DFT results

With r²SCAN, we obtain for CaMn2P2(001) [I4/mmm, tetragonal] (top layer a half-occupied layer of Ca, then P, from the bulk band edges) an EA of 1.73 eV. With HSE, we obtain for AgCuIn2Te4(001) [I-4, tetragonal] (top layer a half-occupied layer of Te, then CuIn, from the bulk band edges) an EA of 3.84 eV.